Computed values

Crystal	Case	Method	Remark	Result
low-density amorphous structure of InGaZnO4 at 5.24 grams per cubic centimetre	Zn atom (with a share of the trapped electrons; neighbours O at 1.92, 1.93 and 2.37 Å; nearest metal Ga at 2.41 Å; 1.9 Å from the defect) at an O vacancy (charge 0; the missing O was bonded to 2 Ga and 1 Zn; nearest metals Ga at 1.7 Å, Ga at 1.8 Å, Zn at 1.9 Å, Zn at 2.9 Å and Zn at 3.6 Å)	HSE06 on r²SCAN geometries	such values missed their lab check; a learned potential made the glass	quadrupole coupling C_Q of ⁶⁷Zn 34.8 MHz; field-gradient asymmetry η 0.20
a-In–Ga–Zn–O with cation ratio In:Ga:Zn = 1:1:4	Zn atom (neighbours O at 1.97, 2.01 and 2.02 Å; H at 1.62 Å; nearest metal Zn at 2.82 Å; 1.62 Å from the defect) at an O vacancy holding two H (charge 0; as two H on metals; the missing O was bonded to 1 In and 3 Zn; nearest metals Zn at 1.9 Å, Zn at 2.1 Å, Zn at 2.3 Å, In at 2.6 Å and Zn at 3.1 Å)	r2SCAN meta-GGA	such values missed their lab check; a learned potential made the glass; the sign means little, as η is near 1	quadrupole coupling C_Q of ⁶⁷Zn 10.2 MHz; field-gradient asymmetry η 0.94
a-In–Ga–Zn–O with cation ratio In:Ga:Zn = 2:1:1	Zn atom (bonded to 5 O; 3.73 Å from the defect) at an O vacancy (charge +2; the missing O was bonded to 2 Ga and 1 Zn; nearest metals Zn at 2.0 Å, Ga at 2.2 Å, Ga at 2.3 Å, Ga at 2.5 Å and Ga at 3.3 Å)	r2SCAN meta-GGA	such values missed their lab check; a learned potential made the glass	quadrupole coupling C_Q of ⁶⁷Zn -21.3 MHz; field-gradient asymmetry η 0.47
indium zinc oxide (amorphous, 1 In per 5 Zn)	Zn atom (bonded to 4 O; 2.90 Å from the defect) at an O vacancy holding one H (charge +1; as H on metal; the missing O was bonded to 4 Zn; nearest metals Zn at 1.8 Å, Zn at 1.8 Å, Zn at 2.4 Å, Zn at 2.9 Å and Zn at 3.1 Å)	HSE06 on r²SCAN geometries	such values missed their lab check; a learned potential made the glass	quadrupole coupling C_Q of ⁶⁷Zn 16.6 MHz